Computed values

Calculations on cyclo[CHCHCHCHCHCHCHCH]* on Cu(111) with rev-vdW-DF2 yield a nearest-neighbour C_ads–Cu_surf distance of 2.24 Å and a longest C–C bond in the adsorbed species of 1.44 Å.